DFT (PBEsol) run on Zr2B2C [R-3m] finished: phonon-limited resistivity along the most conductive direction at 300 K = 6.67 micro-ohm cm, maximum-to-minimum directional resistivity ratio = 1.07, phonon-limited electrical resistivity at 77 K from the Ziman formula = 0.31 micro-ohm cm, temperature coefficient of resistivity (TCR) due to electron-phonon scattering at 300 K = 0.53 % per K, Drude relaxation time at 300 K = 44.3 fs, plasma frequency (PBEsol) = 3.98 eV
isotropic Eliashberg theory in PBEsol run on cubic CaZrTcH6 [F-43m] finished: superconducting transition temperature from isotropic Eliashberg theory = 13.3 K
r2SCAN meta-GGA run on rock-salt zirconium(III) nitride [Fm-3m] finished: formation enthalpy = -1.94 eV atom⁻¹; vs experiment: formation enthalpy = -87 kcal/mol (298 K)
r2SCAN meta-GGA run on hexagonal Tc3B4C [P63/mmc] finished: mass per unit volume = 7.92 g/cm³, energy relative to competing phases = 78 meV/atom, crystal binding energy relative to isolated atoms = 6.70 eV atom⁻¹, N(E_F) = 0.29 per eV per atom
r2SCAN+rVV10 run on RbSnIBr2 [P4/mbm] finished: highest hole effective mass in any crystal direction = 0.19 m_e, energy separation to the next band at the valence band maximum = 1.54 eV, smallest splitting between the lowest and next conduction bands near the conduction band minimum = 0.50 eV, minimum splitting between the top two valence bands near the VBM = 1.42 eV, energy of the lowest opposite-spin conduction state above the conduction band minimum = 0.00 eV, depth of the highest opposite-spin valence state below the valence band maximum = 0.00 eV
r2SCAN+rVV10 run on tetragonal PrAuSb2 [P4/nmm] (remark: 4f moments left out) finished: magnetic moment per atom = 0.00 μ_B/atom
HSE06 hybrid DFT run on monoclinic ordered Mg0.5Zn0.5F2 [P21/c] finished: theoretical band gap E_g = 7.24 eV
HSE06 hybrid DFT run on orthorhombic cesium zinc orthophosphate (CsZnPO4) [Pnma] finished: theoretical minimum vertical gap between the valence and conduction bands = 5.98 eV
HSE06 hybrid DFT run on orthorhombic NaB2AsO6 [Fdd2] finished: theoretical minimum vertical gap between the valence and conduction bands = 6.09 eV
DFT (PBE) run on Pd2TeCl2 [Ibam] finished: formation enthalpy = -0.47 eV atom⁻¹
r2SCAN meta-GGA run on MgPdAl2 [Cmcm] finished: flat-surface solar absorptance = 31 %, plasmonic figure of merit −ε′/ε″ at 532 nm = 0.20, reflectance (532 nm) = 54 %, visible light transmittance of a film 10 nm thick = 32 %, polarization contrast in reflectance at 532 nm = 5 points
r2SCAN+rVV10 run on trigonal Na3H3Se2S [P3m1] finished: formation enthalpy = -0.74 eV atom⁻¹
DFT (PBE) run on orthorhombic In4AsTe4I [Pmm2] finished: volume per atom = 37.7 Å3/atom
r2SCAN+rVV10 run on La2NCl [R-3m] finished: volume per atom = 21.7 Å3/atom
r2SCAN meta-GGA run on orthorhombic CaPdAg [Pnma] finished: photon-energy span of the hyperbolic band = 0.00 eV, chroma = 9, CIE L* = 77, a* = 4, CIE 1976 colour parameter b* = 8, smallest eigenvalue of the plasma frequency tensor = 3.27 eV
HSE06 hybrid DFT run on triclinic LuTiNbO6 [P1] finished: volume per atom = 12.4 Å3/atom